Q: What does transition-state theory on optB88-vdW//r2SCAN+rVV10 give for the reaction MoCl5 → MoCl4* + Cl* at a full inhibitor layer of isopropanol (bound by iPrOH → C3H7O* + ½ H2; 3.9 per nm²) on pristine Mo(110) (supercell area 1.54 nm², p_gas = 10 Pa) (remark: not checked against measurements; other bonds change too; the inhibitors move aside, over an unknown barrier; with estimated vibrations)?
A: The base-10 logarithm of the reverse rate coefficient in s⁻¹ at 400 °C is 11.8 and the log10 of the forward rate per site in s⁻¹ at 400 °C, ignoring the reverse reaction is 4.1.

Task: estimate the transition-state theory on optB88-vdW//r2SCAN+rVV10 result for the reaction MoCl5 → MoCl4* + Cl* at a full inhibitor layer of aniline (bound by aniline → C6H6N* + ½ H2; 1.9 per nm²) on pristine Ru(0001) (supercell area 1.57 nm², p_gas = 10 Pa) (remark: not checked against measurements; an unconfirmed saddle; other bonds change too; the inhibitors move aside, over an unknown barrier; with estimated vibrations).
Answer: base-10 logarithm of the reverse rate coefficient in s⁻¹ at 400 °C 7.6

Q: What does transition-state theory on r2SCAN+rVV10 give for the reaction O-H* + MoOCl4 → O-MoOCl3* + HCl on amorphous Al2O3 with 7.2×10¹⁴ OH/cm² (supercell area 1.11 nm², p_gas = 10 Pa) (remark: this method missed its lab check on sticking probabilities; one patch of a glass that a learned potential made; other bonds change too; the slab has a lower form)?
A: The base-10 logarithm of the reverse rate coefficient in s⁻¹ at 250 °C is 8.3 and the log10 of the reactive uptake coefficient at 250 °C is 0.0.

Task: estimate the transition-state theory on HSE06-D3(BJ)//r2SCAN+rVV10 result for the reaction F* + HfCp(NMe2)3 → NMe2* + Hf(C5H5)F(NMe2)2 (HfCp(NMe2)3 = (cyclopentadienyl)tris(dimethylamido)hafnium) on amorphous SiO2 with 4.1 F per nm² (1.45 nm² cell, gas at 10 Pa) (remark: r2SCAN+rVV10 missed its lab check on sticking probabilities; a higher saddle may lie on the way; a lower path may exist; one patch of a glass that a learned potential made; the slab has a lower form).
Answer: base-10 logarithm of the reverse rate coefficient in s⁻¹ at 250 °C 5.6 and log10 of the reactive uptake coefficient at 250 °C -1.1